Computed values

Compound; Symmetry; Functional; Remark; Formation energy from the elements [eV/atom]
ZrPd8; I4/mmm; mBEEF; doubtful: it includes the strain energy of another functional's geometry; -0.46
InGa2Al2P5; R3m, No. 160; r²SCAN+D4+SOC; doubtful: it includes the strain energy of another functional's geometry; -0.55